rev-vdW-DF2 gives H2(ads) on (Al,Ir)-terminated IrAl(110) with preadsorbed Al (3.9 nm⁻²) (cell cross-section 1.02 nm^2) a hydrogen–hydrogen bond length in the adsorbate of 0.75 Å.